Calculated properties

compound	space group	system	method	remark	result
InGaAl2O6	R3	Cd substituting for Ga, 1 in 4	LDA	doubtful: it includes the strain energy of another functional's geometry	substitution energy 4.21 eV
Mn3Co3S2O4	No. 12	-	PBEsol	-	volume 10.1 Å³/atom
β-bismuth monoiodide	-	Pb substituting for Bi (5-fold site), substituted fraction x = 1/12	PBE+D3(BJ)	doubtful	net spin moment of the cell 0.498 μB; largest spin moment on one atom 0.112 μB
Ta2VC3	Immm	(001) surface, 4.6 Å film	PBE	-	density of states within about 0.2 eV of the Fermi level 0.701 states/eV per atom
NaMo3S3	P63/m	-	PBE	-	lattice constant a 8.523 Å; lattice constant c 4.432 Å
SnGe	F-43m	(110) surface, 8.8 Å film, hydrogen-capped	PBE	-	ionization energy 4.54 eV
Ti5CN4	No. 166	Zr substituting for Ti (site 1 of 3), 20% Zr-doped	PBEsol	-	density of states within about 0.4 eV of the Fermi level 0.358 states/eV per atom
RbSnCl3 (rubidium tin trichloride)	No. 11	-	PBEsol	-	volume 32.1 Å³/atom
rock-salt SrTe	Fm-3m	As substituting for Te, 1 in 16	PET-OMat-S (machine-learned potential)	-	substitution energy 1.76 eV
Au3In	Pmmn	(100) surface, 4.7 Å film	PBEsol	-	work function 4.75 eV
2H-aluminum phosphide	-	-	SevenNet-l3i5 (machine-learned potential)	-	volume 20.9 Å³/atom
ZrGe3Si2N8	Imm2	Ga substituting for Ge (6-fold site), 1 in 6	LDA	doubtful: the moment doesn't fit the electron count, so bands are partly filled on this k-mesh	net spin moment of the cell 0.816 μB; largest spin moment on one atom 0.176 μB